First-principles data

crystal; symmetry; functional; result
rhombohedral LaSn3Si3; R-3, #148; r2SCAN; "density 5.63 g/cm³; cohesive energy 4.25 eV/atom; states at Fermi level 0.338 per eV per atom"
tetragonal SiB10P10; I41md, #109; PBEsol; "density 2.97 g/cm³; energy above competing phases 27 meV/atom"